Calculated properties

Calculations on the transition state of the gas-phase reaction MoCp2 + SiH(OSiH3)3 → MoH(Si(OSiH3)3)Cp2 (singlet path; second reactant: a molecular model of a hydride; surface modeled: silica) with ωB97X-D3(BJ) (remark: spin-contaminated) yield an absolute frequency of the imaginary mode of 117 cm⁻¹, a Hirshfeld group charge Q of the atoms originating from the first reactant of 0.04 e and an unsigned net spin population on reactant 1's atoms of 0.04.
With PBEsol, we obtain for the band of the Si-O stretch of O bonded to Hf and Si (the higher in wavenumber of 2 such; one mode per cell) at the reacting site after the step (O)2Hf(NEtMe)2* + H2O → (O)2Hf(NEtMe)(OH)* + HNEtMe (earlier: Hf(NEtMe)4 binds at O-H and loses NEtMe as HNEtMe, then the grafted group loses NEtMe as HNEtMe to another O-H) on amorphous SiO2 with 4.1 OH per nm² (1.5 nm² cell) (remark: such values missed their lab check in r2SCAN+rVV10; one small patch, and a learned potential made the glass; the product may have lower forms) a wave number (harmonic) of 1046 cm⁻¹.